DFT results

monoclinic HfO₂ in P2₁/c, complex of a vacant O site and a Ba atom occupying a Hf lattice site (Va(O)–Ba(Hf)), charge -3, spin 1/2, on the O site with 3 Hf at a mean 2.08 Å, about C1 symmetry, nucleus: O with 4 Hf at 2.13 to 2.23 Å, 5.32 Å from the atom with the most spin by HSE06 -> principal ¹⁷O hyperfine value (smallest in size) -7.55 MHz, principal ¹⁷O hyperfine value (middle in size) -7.94 MHz, principal ¹⁷O hyperfine value (largest in size) -10.1 MHz, core-polarization part of the isotropic ¹⁷O hyperfine coupling 0.31 MHz
zinc-blende GaP in F-43m, O on P's site next to interstitial H, charge +2, Cs symmetry, local vibrational mode: the 3rd highest of 4, a bend or wag of H across its bond to O by RPBE at r2SCAN's lattice -> harmonic wavenumber (64-site cell, one k-point) 617 cm-1
InGaZnO₄ in P2/m, complex of a N atom occupying an O lattice site and a Li atom occupying a Zn lattice site (N(O)–Li(Zn)), ordered cation arrangement, O site bonded to 2 Ga and 2 Zn at 2.03 Å on average, net magnetization 1 μB (q = -1), 0 μB (q = -2) by DD-r2SCAN (remark: the pair isn't bound at some charges) -> mass-weighted displacement ΔQ between the charge states (-1/-2) 5.90 amu^½ Å, largest displacement of an atom between the charge states (-1/-2) 0.48 Å
Ru–ring bond cleavage in Ru(cyclo[CH₂CHCHCHCHCH])(CO)₃* yielding Ru(CO)₃* and cyclo[CH₂CHCHCHCHCH]* on an Al/Ru-terminated RuAl(110) slab by rev-vdW-DF2 (remark: this method missed its lab check; a ligand is bound by another atom than usual; an earlier saddle may be higher) -> activation barrier from the adsorbed reactant 0.29 eV
low-cristobalite SiO₂(101) with 4.9 single silanol groups per square nanometre, reaction O-Mn(iPr-amd)* + H2O + H2O → O-Mn(OH)* + HiPr-amd + H2O (co-reactant's ligand exchange; following O-H* + Mn(iPr-amd)2 → O-Mn(iPr-amd)* + HiPr-amd; the grafted Mn is bonded to one O and one OH of the surface; iPr-amd = N,N'-diisopropylacetamidinato), in-plane supercell area 1.63 nm² by RPBE//r2SCAN+rVV10 (remark: not checked against measurements) -> co-adsorption energy of both molecules before reaction (negative if bound) -0.42 eV, reaction energy (from the separated reactants to the separated products) -0.16 eV, reaction energy (from the separated reactants to the separated products, at the best site found) -0.26 eV, reaction energy (from the separated reactants to the adsorbed products, before desorption) -0.69 eV, desorption energy of both gaseous products 0.54 eV
carbon on the oxygen site with added hydrogen near the interface of a-SiO₂ on a-InGaZnO₄, a-InGaZnO₄ side of interface 2, d = 6.4 Å by HSE06 (remark: one site in one model; its depth differs with its charge) -> net spin moment (charge state +3) 0.00 μB
Ga vacancy near the interface between SiO₂ and GaN(11̄00), 0.6 Å deep in GaN from interface 2, site coordinated by 3 N and 1 O by HSE06 (remark: one site in one model) -> net spin moment (charge state -1) 0.00 μB, shortest distance across the vacancy, N-N (charge state -1) 1.47 Å
the aqueous cleavage of the Si-C bond of Si(OH)3-CH3 (a cluster model of a low-k organosilicate) by HF2⁻, 4 further explicit waters, etchant at 1 mol/L, associative path by r2SCAN-D4/SMD//B3LYP-D4 (remark: this method missed its lab check) -> Gibbs energy of the reactant complex relative to the separated reactants (25 °C) 2.7 kJ/mol, Gibbs energy of the first transition state relative to the separated reactants (Si-F forms, 25 °C) 61.3 kJ/mol, Gibbs energy of the intermediate relative to the separated reactants (adduct, 25 °C) 44.0 kJ/mol, Gibbs energy of the second transition state relative to the separated reactants (Si-C breaks and H transfer, 25 °C) 138.7 kJ/mol, Gibbs energy of the product complex relative to the separated reactants (25 °C) -104.8 kJ/mol
N-vacancy defect near the interface of an amorphous Al₂O₃ film on amorphous Si₃N₄, site in the amorphous Si₃N₄ film, 5.2 Å off interface 2, CN = 3 (Si) by HSE06 (remark: one site in one model; not converged with the cell's size; this method missed its lab check; includes rebonding) -> mass-weighted displacement ΔQ between the charge states (-1/-3) 7.3 amu^½ Å
O vacancy with 2 N in place of 2 O beside it near the interface of amorphous ZrO₂ on amorphous Al₂O₃, a-Al₂O₃ side of interface 1, d = 0.1 Å by r²SCAN (remark: one site in one model; shallow levels aren't counted; involves a charge at which two N have bonded as N2 or its anion; a nearby site is lower; a lower state of another sort isn't counted; the defect moves or rebonds away from this site; includes a wider rearrangement of the stack) -> stable charge with the Fermi level at the VBM of amorphous ZrO2 6 e, stable charge with the Fermi level at the CBM of amorphous ZrO2 -2 e
HfB2 in P6/mmm, Ti migration by the interstitial mechanism by r²SCAN (remark: not checked against measurements; may not be converged with the cell's size) -> solution energy at the highest saddle (against bulk Ti) 13.25 eV
Rh (430) in Fm3̄m, unreconstructed (110) vicinal by LDA on rescaled PBEsol geometries (remark: not checked against measurements) -> work function 4.94 eV [experimental value: Rh (fcc, Fm-3m): work function 4.8 eV (photoelectric)]
cubic diamond (C), substitutional vanadium impurity, charge -1, spin 1, about Td symmetry, nucleus: C with 4 C at 1.49 to 1.56 Å, 2.57 Å from the atom with the most spin, mean of 12 alike by r2SCAN on HSE06 geometries -> net spin on the atom (in its Voronoi cell) 0.019 electrons
amorphous indium gallium zinc oxide with an atomic ratio of In:Ga:Zn = 2:1:2, O atom (bonded to 1 In, 1 Ga and 2 Zn; 3.61 Å from the defect) at an O vacancy (charge 0; the missing O was bonded to 2 In and 1 Ga; nearest metals In at 1.5 Å, In at 2.0 Å, Ga at 2.1 Å, Ga at 3.2 Å and Zn at 3.4 Å) by r²SCAN (remark: such values missed their lab check; a learned potential made the glass; the sign means little, as η is near 1) -> quadrupole coupling C_Q of ¹⁷O -2.05 MHz, field-gradient asymmetry η 0.94
amorphous indium gallium oxide with an atomic In:Ga ratio of 2:1, O atom (neighbours Ga at 1.79 Å (which has 4 O), In at 2.04 Å (5 O), In at 2.27 Å (4 O); 3.27 Å from the defect) at an O vacancy (charge 0; the missing O was bonded to 2 In and 1 Ga; nearest metals In at 1.7 Å, In at 1.9 Å, Ga at 2.0 Å, In at 3.6 Å and In at 3.8 Å) by LAK on r2SCAN geometries (remark: such values missed their lab check; a learned potential made the glass) -> quadrupole coupling C_Q of ¹⁷O 3.77 MHz, field-gradient asymmetry η 0.79
4H-SiC, complex of an O interstitial defect and antisite Si on the C sublattice (Oᵢ–Si(C)), ground-state configuration in each charge state by r²SCAN (remark: not checked against measurements) -> relaxation volume (charge -2, Fermi level at the valence band top) 24.8 Å³, relaxation volume (charge -2, Fermi level at the conduction band bottom) 24.1 Å³, slope of the formation energy with tensile biaxial strain in the (001) plane (charge -2, Fermi level at the valence band top) -524 meV/%, slope of the formation energy with tensile strain under uniaxial stress along [100] (charge -2, Fermi level at the valence band top, minimum over orientations) -211 meV/%, slope of the formation energy with tensile strain under uniaxial stress along [100] (charge -2, Fermi level at the valence band top, maximum over orientations) -209 meV/%